{"compound": "monoclinic HfO2", "space_group": "P21/c", "system": "Sc on Hf's site next to a vacancy of O, on the O site with 4 Hf neighbours at a mean 2.20 Å, net spin 0 μB at charge -1 and 1 μB at charge -2", "method": "HSE06 + one-dimensional multiphonon theory", "remark": "the pair isn't bound at some charges; such values missed their lab check badly, and real capture can be far faster", "direct MPE electron capture cross section at room temperature (initial charge -1) [cm²]": 1.6e-18, "direct MPE electron capture cross section at 150 K (initial charge -1) [cm²]": 8e-20, "direct MPE electron capture cross section at 450 K (initial charge -1) [cm²]": 6.9e-18, "electron trapping coefficient at room temperature via direct multiphonon emission, trap charge state -1 prior to capture [cm³/s]": 1.5e-11, "thermal activation energy of σn near 300 K, electron capture at q = -1 [eV]": 0.10}
{"compound": "4H-SiC", "space_group": "P63mc", "system": "vanadium (V, which isn't a vacancy) on Si's site next to a vacancy of C, on the hexagonal site of C and the quasi-cubic site of Si, net spin 1 μB at charge +2 and 2 μB at charge +1, in a metastable form at charge +1", "method": "r2SCAN + one-dimensional multiphonon theory with HSE06 coupling", "remark": "such values missed their lab check badly, and real capture can be far faster", "σp(T = 300 K) for direct multiphonon capture of a hole at a defect of charge +1 [cm²]": 4.2e-18}
{"compound": "tetragonal O3SrTi", "system": "Co_Ti, net spin 4 μB at charge -1 and 3 μB at charge -2", "method": "HISS + one-dimensional multiphonon theory with HSE06 coupling", "remark": "depends on the cell's size; may include a distortion of the host itself; from an extrapolated curve; other routes probably dominate; such values missed their lab check badly, and real capture can be far faster", "σp(T = 300 K) for direct multiphonon capture of a hole at a defect of charge -2 [cm²]": 2e-16}
{"compound": "rutile O2Sn", "space_group": "P4_2/mnm", "system": "Fe_Sn, net spin 3 μB at charge +1 and 4 μB at charge 0", "method": "HSE06 + one-dimensional multiphonon theory", "remark": "a lower electronic state was found; from an extrapolated curve; other routes probably dominate; such values missed their lab check badly, and real capture can be far faster", "direct MPE electron capture cross section at room temperature (initial charge +1) [cm²]": 3.1e-19, "direct MPE electron capture cross section at 150 K (initial charge +1) [cm²]": 1.5e-19, "direct MPE electron capture cross section at 450 K (initial charge +1) [cm²]": 1e-18, "electron trapping coefficient at room temperature via direct multiphonon emission, trap charge state +1 prior to capture [cm³/s]": 7.7e-12, "thermal activation energy of σn near 300 K, electron capture at q = +1 [eV]": 0.06}
{"compound": "cubic AsB", "system": "V_As, net spin 0 μB at charge +1 and 1 μB at charge 0", "method": "r2SCAN + one-dimensional multiphonon theory with HSE06 coupling", "remark": "the same atoms are lower as another defect; other routes probably dominate; such values missed their lab check badly, and real capture can be far faster", "σp(T = 300 K) for direct multiphonon capture of a hole at a defect of charge 0 [cm²]": 5.4e-22}
{"compound": "α-Al2O3", "system": "Pt_i, net spin 1 μB at charge +1 and 0 μB at charge 0", "method": "r2SCAN + one-dimensional multiphonon theory with HSE06 coupling", "remark": "one vibration describes it poorly; such values missed their lab check badly, and real capture can be far faster", "σp(T = 300 K) for direct multiphonon capture of a hole at a defect of charge 0 [cm²]": 3.5e-19}
{"compound": "wurtzite GaN", "space_group": "P63mc", "system": "interstitial H next to interstitial N, net spin 0 μB at charge +2 and 1 μB at charge +1", "method": "HISS + one-dimensional multiphonon theory with HSE06 coupling", "remark": "the pair isn't bound at some charges; such values missed their lab check badly, and real capture can be far faster", "σp(T = 300 K) for direct multiphonon capture of a hole at a defect of charge +1 [cm²]": 1.7e-20}
{"compound": "Si", "system": "Bi_Si-Te_Si, net spin 1 μB at charge +2 and 0 μB at charge +1", "method": "HSE06 + one-dimensional multiphonon theory", "remark": "one charge is never the lowest (negative U); it has rearranged away from the named sites; the pair isn't bound at some charges; one vibration describes it poorly; such values missed their lab check badly, and real capture can be far faster", "σp(T = 300 K) for direct multiphonon capture of a hole at a defect of charge +1 [cm²]": 8.7e-18, "σp(T = 150 K) for direct multiphonon capture of a hole at a defect of charge +1 [cm²]": 8.7e-20, "σp(T = 450 K) for direct multiphonon capture of a hole at a defect of charge +1 [cm²]": 4e-17, "hole trapping coefficient at room temperature via direct multiphonon emission, trap charge state +1 prior to capture [cm³/s]": 1.4e-10, "local Arrhenius activation energy of the cross-section for capturing a hole at charge +1, near 300 K [eV]": 0.12}